{"compound": "added Al atom in a-AlN", "system": "mean over cells' lowest sites", "method": "r²SCAN+rVV10 on r²SCAN geometries", "remark": "not checked against measurements; a learned potential made the glass; charge or spin leaves the guest in some cells; an electronic state is unsure", "ε(1+/0) − E_v [eV]": 2.26}
{"compound": "zinc-blende GeSi", "system": "aluminum interstitial", "method": "r²SCAN with HSE06 band edges + a hydrogenic model with r²SCAN's band mass", "remark": "a lower state may be missing", "ε(1+/0) − E_v [eV]": 1.07, "E_c − ε(1+/0) [eV]": 0.02}
{"compound": "diamond cubic Si", "space_group": "Fd-3m", "system": "yttrium on a lattice site, in its lowest form at each charge", "method": "hybrid DFT (HSE06)", "ε(0/1-) − E_v [eV]": 0.49, "d(E_T − E_V)/dp, 0/-1 level [meV/GPa]": -12, "pressure coefficient of the (0/-1) transition level relative to the conduction band, as depth below the CBM [meV/GPa]": -6}
{"compound": "B4 ZnO", "system": "pair made of a nitrogen dopant on an oxygen site and a nitrogen dopant on an oxygen site, in its lowest form at each charge", "method": "HSEsol", "remark": "not checked against measurements", "ε(2+/1-) − E_v [eV]": 1.74, "d(E_T − E_V)/dp, +2/-1 level [meV/GPa]": -25, "pressure coefficient of the (+2/-1) transition level relative to the conduction band, as depth below the CBM [meV/GPa]": 39}